| Compound | Space group | Theory | Calculated band gap [eV] |
|---|---|---|---|
| Tl2SrTe2 | R-3m | r2SCAN+rVV10 | 1.32 |
| Sc₂Zn₃Al | Fmmm | DFT-r2SCAN | 0.00 |
| CsK2WF6 | P21/c | DFT-HSE06 | 2.66 |
| NiZn | C2/m | DFT-r2SCAN | 0.00 |